First-principles data

At the r²SCAN+rVV10 level, the ligand transfer Cl* + HCOOH → HCOO* + HCl, which hands HCOO to a top Hf atom (originally bonded to 4 O and 3 Cl) on Cl-terminated (1̄11) surface of monoclinic HfO₂ with 9.2 Cl atoms per nm² (periodic surface cell, 1.31 nm² in area) (remark: includes the strain of a crowded layer) shows a Bader charge of the reacting Hf atom at the transition state of 2.68 e, a Bader charge of the reacting Cl atom at the transition state of -0.68 e and a Bader charge of the reacting H atom at the transition state of 0.58 e.